DFT-HSE06 run on Cu₂RhIrRe₂S₈ (No. 82) finished: calculated smallest direct gap = 1.40 eV, calculated energy gap including spin-orbit interaction = 1.27 eV, density = 7.49 g/cm3, energy relative to competing phases = -22 meV atom⁻¹
DFT-r2SCAN run on zinc-blende GaAs finished: calculated smallest direct gap = 0.96 eV [experiment: band gap 1.4 eV (cubic, 298 K)]
r2SCAN+U run on MnGeBO₅ (No. 11) finished: calculated smallest direct gap = 2.12 eV
DFT-HSE06 run on wurtzite MgTe (P63mc) finished: calculated smallest direct gap = 3.38 eV, calculated energy gap including spin-orbit interaction = 3.09 eV [experiment: band gap 3.49 eV (β, wurtzite, direct)]
DFT-r2SCAN run on KCo₂Te₂ (No. 65) finished: calculated smallest direct gap = 0.57 eV
r2SCAN+rVV10 run on BeSn₂N₂ (No. 4) finished: calculated smallest direct gap = 0.54 eV
r2SCANh run on PbTiO₃ (No. 13) finished: calculated smallest direct gap = 3.94 eV, density = 5.94 g/cm3, energy relative to competing phases = 50 meV atom⁻¹ [experiment: PbTiO3 (P4mm): density 7.9 g/cm³ (single crystal)]
DFT-HSE06 run on NaScGe₂S₆ (No. 15) finished: calculated smallest direct gap = 2.56 eV
DFT-HSE06 run on AgCu₂AsS₄ (No. 82) finished: calculated smallest direct gap = 0.88 eV
DFT-HSE06 run on ZnMoO₄ (No. 186) finished: calculated smallest direct gap = 6.05 eV [experiment: ZnMoO4 (wolframite, P2/c): band gap 3.22 eV]
DFT-HSE06 run on Bi₂FeMoO₇ (No. 9) finished: calculated smallest direct gap = 1.44 eV
DFT-HSE06 run on MnGe₂O₆ (No. 136) finished: calculated smallest direct gap = 3.20 eV, calculated energy gap including spin-orbit interaction = 3.00 eV
HSEsol run on LiH (F-43m) finished: calculated smallest direct gap = 6.33 eV, density = 0.69 g/cm3, energy relative to competing phases = 64 meV atom⁻¹ [experiment: LiH (Fm-3m): density 0.775 g/cm³ (298 K, X-ray lattice constant)]
DFT-HSE06 run on Na₂₁CaZr₁₂O₃₅(NO₂) (No. 8) finished: calculated smallest direct gap = 4.35 eV, density = 4.00 g/cm3, energy relative to competing phases = 57 meV atom⁻¹
r2SCAN+U run on Ti₅O₈ (No. 63) finished: calculated smallest direct gap = 0.92 eV
r2SCAN+U run on LiMg₈Mn₂ScV₃O₁₅ (No. 8) finished: calculated smallest direct gap = 2.24 eV
DFT-HSE06 run on Li₂TcCl₆ (No. 162) finished: calculated smallest direct gap = 2.81 eV
r2SCAN+U run on NaSr₅Ni₅O₁₅ (No. 5) finished: calculated smallest direct gap = 1.50 eV
r2SCAN+U run on ZnNi₂ZrO₅ (No. 63) finished: calculated smallest direct gap = 2.59 eV
DFT-HSE06 run on AgCuAl₂S₄ (No. 82) finished: calculated smallest direct gap = 3.04 eV
HSE06+D3 run on Tl₂CdSe₂ (No. 72) finished: calculated smallest direct gap = 1.39 eV, calculated energy gap including spin-orbit interaction = 1.21 eV, density = 7.66 g/cm3, energy relative to competing phases = 69 meV atom⁻¹
r2SCAN+U run on CaFeRuO₄ (No. 62) finished: calculated smallest direct gap = 0.72 eV
r2SCAN+U+rVV10 run on Sn₂VO₅ (No. 14) finished: calculated smallest direct gap = 0.47 eV
DFT-r2SCAN run on CuPt₂ScO₆ (No. 3) finished: calculated smallest direct gap = 0.42 eV
r2SCAN+U run on ZnFeVO₄ (No. 74) finished: calculated smallest direct gap = 0.78 eV
r2SCAN+U run on CuMnSbO₄F₂ (No. 33) finished: calculated smallest direct gap = 1.40 eV
r2SCAN+rVV10 run on Y₃BiO₆ (No. 142) finished: calculated smallest direct gap = 2.20 eV
r2SCAN+rVV10 run on LaAg₃SnO₅ (No. 12) finished: calculated smallest direct gap = 1.35 eV
r2SCAN+rVV10 run on CuInAlTe₄ (No. 2) finished: calculated smallest direct gap = 0.64 eV
DFT-HSE06 run on LaMnF₆ (No. 15) finished: calculated smallest direct gap = 4.53 eV, density = 4.27 g/cm3
r2SCAN+rVV10 run on LaWO₅ (No. 14) finished: calculated smallest direct gap = 3.24 eV
DFT-HSE06 run on Ca₂MnV₃O₆ (No. 12) finished: calculated smallest direct gap = 2.85 eV